crystal	symmetry	system	method	remark	result
zirconium mononitride	#225	freestanding NW (wire axis ∥ [110], D = 1.07 nm), 24 atoms per repeat, as Zr12N12	r²SCAN	not checked against measurements; magnetic here, unlike the bulk, perhaps spuriously	excess energy over the bulk crystal (0 K) 0.684 eV/atom; excess energy per nominal surface area (0 K) 2.42 J/m²
amorphous InGaZnO4 (a-InGaZnO4)	-	O atom (neighbours Zn at 1.95 Å (which has 5 O), Ga at 2.06 Å (5 O), In at 2.10 Å (5 O), In at 2.21 Å (6 O); 2.57 Å from the defect) at an O vacancy with one H 2.9 Å away (charge 0; as H on metal; the missing O was bonded to 3 In and 1 Ga; the metals nearest to the vacant site are In at 1.8 Å, In at 2.2 Å, Ga at 2.2 Å, In at 3.4 Å and In at 3.6 Å)	LAK on r2SCAN geometries	a learned potential made the glass; it may ionize in a larger cell; this form is never the stable one in HSE06	net s spin on the atom (in its PAW sphere) 0.004 electrons; net p spin on the atom (in its PAW sphere) 0.049 electrons
β phase of the clean GaAs(001)-c(4×4) surface	-	reaction GeH4(g) → GeH3* + H* (dissociative adsorption) at the two atoms of one dimer (bare As and bare As), the dimer is the middle one of its block, 1.28 nm² cell	r2SCAN+rVV10	not checked against measurements	adsorption energy before reaction (negative if bound) -0.25 eV
4H-SiC	P63mc	S on C's site next to interstitial F, 4H polytype, charge 0, spin 1/2, on the hexagonal site of C, about Cs symmetry, nucleus: C with 4 Si at 1.88 to 1.89 Å, 3.55 Å from the atom with the most spin, mean of 2 alike	r2SCAN on HSE06 geometries	probably depends on the cell's size; in a test radical the isotropic part was over 25% off the all-electron value	isotropic ¹³C hyperfine coupling a 26.7 MHz; axial ¹³C hyperfine coupling b (A∥ = a + 2b) 0.14 MHz
amorphous 4:1:1 indium-gallium-zinc oxide	-	O atom (bonded to 2 In and 1 Zn at 1.88 to 2.10 Å), defect-free, quenched sample 5	r²SCAN	such values missed their lab check; a learned potential made the glass	quadrupole coupling C_Q of ¹⁷O 6.16 MHz; field-gradient asymmetry η 0.52
the aqueous cleavage of the Si-O bond of Si(OSiH3)F2-OSiH3 (a cluster model of SiO2) by H3PO4	-	1 further explicit water, etchant at 1 mol/L, associative path	ωB97M-V/C-PCM//B3LYP-D4	this method missed its lab check; the change with temperature is unreliable	log10 of the Eyring rate per bond in s⁻¹ (80 °C, 1 mol/L of etchant) 2.7; log10 of the Eyring rate per bond in s⁻¹ (160 °C, 1 mol/L of etchant) 2.7
diamond cubic silicon	#227	Ni_i–Se_Si, charge 0, atom: Si with 3 Si at 2.33 to 2.35 Å and 1 Se at 2.48 Å, 2.5 Å from the defect	HSE06 ΔSCF on r2SCAN geometries	such values missed their lab check; one k-point can split like atoms by about 0.3 eV; the frozen core may make Si's shifts 10 to 20% too large	core-level Si 2p binding-energy shift (relative to the perfect crystal) 0.26 eV
aqueous cleavage of the Si-O bond of Si(OH)3-OC(O)CH3 (a cluster model of deposited SiO2) by F⁻	-	3 further explicit waters, etchant at 1 mol/L, associative path	DLPNO-CCSD(T)/CBS//B3LYP-D4 plus ωB97M-V/SMD solvation	this method missed its lab check	Gibbs energy barrier at 25 °C (largest rise from the reactants or any minimum reached first) 31.0 kJ/mol; log10 of the Eyring rate per bond in s⁻¹ (25 °C, 1 mol/L of etchant) 7.4
zinc-blende ZnS	F-43m	Si on S's site	HSE	a further charge may be stable	highest stable charge 4 e; lowest stable charge -2 e
cubic boron arsenide	#216	As_B, net spin 1 μB at charge +1 and 0 μB at charge 0	r²SCAN	such energies were too low in their lab check	vertical emission energy if radiative (electron capture at charge +1) 0.40 eV; vertical photoionization energy (electron release from charge 0) 0.50 eV; vertical emission energy if radiative (hole capture at charge 0) 0.88 eV; vertical photoionization energy (hole release from charge +1) 0.98 eV
uncovered (0001) face of ruthenium	-	band of the antisymmetric Ru-O stretch of O bonded to C and three Ru (mixed with the skeletal bend at Ru bonded to O and 9 Ru; 2 modes per cell) at the reacting site before the step OMe* → H2C=O* + H* (earlier: OMe is adsorbed alone), 1.0 nm² cell	rev-vdW-DF2	-	mean length of the stretching bonds 2.153 Å
amorphous 1:3:2 indium-gallium-zinc oxide	-	O atom (bonded to 2 In and 2 Ga; 2.97 Å from the defect) (the higher in coupling of 2 such) at interstitial H (charge -1; as a hydroxyl; nearest metals Zn at 2.7 Å, Ga at 2.7 Å, Ga at 2.9 Å, In at 2.9 Å and Ga at 3.2 Å)	r²SCAN	such values missed their lab check; a learned potential made the glass; metals trap two of the electrons, and in HSE06 such forms are almost never as stable as charge +1	quadrupole coupling C_Q of ¹⁷O 1.37 MHz; field-gradient asymmetry η 0.54
anatase-phase TiO2 with phosphorus substituting for 4 of the titanium atoms and 1 titanium vacancy in 12 formula units	-	lowest arrangement found, stress-free, space group P1, the ideal anatase cell's axes a ≤ b	DFT-LDA	not checked against measurements; the anatase cell is partly reconstructed	lattice constant a 3.476 Å; lattice constant b 3.748 Å; lattice constant c 10.257 Å; volume per formula unit 33.34 Å³; largest deviation of a cell angle from 90° 2.7 degrees
a shorted capacitor of polar (Pca21) ZrO2 (111) between Ru(0001) electrodes	-	6 cation planes thick, hcp Ru strained to fit the film, abrupt single-domain model, polarization counted from cubic fluorite, with 1/2 N added for each outermost cation at its top interface, polarized toward the top interface, planes counted from the interface that the polarization points away from	r2SCAN+rVV10	not checked against measurements	mean cation Bader charge in cation plane 1 2.58 e; mean cation Bader charge in cation plane 2 2.68 e; mean cation Bader charge in cation plane 3 2.68 e; mean cation Bader charge in cation plane 4 2.68 e; mean cation Bader charge in cation plane 5 2.68 e; mean cation Bader charge in cation plane 6 2.58 e
pristine (-111) facet of m-ZrO2	-	N atom (bonded to 2 C and Zr; one of 2 alike) of intact adsorbed Zr(NEtMe)4, coverage 0.75 per nm²	r2SCAN on r2SCAN+rVV10 geometries	-	Bader charge of N (ground state) -1.27 e; Bader charge of N (with the core hole, counting its charge) -1.21 e; adsorbate's gain of Bader electrons with the core hole (which overstates the charge transfer) 0.18; range of the initial-state N 1s shifts over the like atoms (highest less lowest) 0.31 eV
NH2/NH-terminated β-Si3N4(0001) (6.0 NH2 nm⁻², 6.0 NH nm⁻²)	-	band of the free N-H stretch of hydrogen-bonded NH2 bonded to Si (the higher in wavenumber of 2 such; one mode per cell) at the reacting site after the step N-HfCl(NH2)2* + NH3 → N-Hf(NH2)3* + HCl (earlier: HfCl4 binds at N-H and loses Cl as HCl, then NH3 replaces the grafted group's Cl with NH2, releasing HCl (twice)), 1.5 nm² cell	GGA-PBEsol	the product may have lower forms	mean length of the stretching bonds 1.023 Å